Simulation summary

surface-bound Si(CH3)2(OC(CH3)(CHC(CH3)(O))) on Pt(111); rev-vdW-DF2; shortest adsorbate-to-substrate O–Pt bond distance 2.19 Å; shortest adsorbate-to-substrate C–Pt bond distance 2.12 Å; shortest adsorbate-to-substrate Si–Pt bond distance 2.33 Å; longest C-C bond length in the adsorbate 1.53 Å; max. C-O bond length (adsorbate) 1.40 Å; O–Si bond distance in the adsorbate 1.70 Å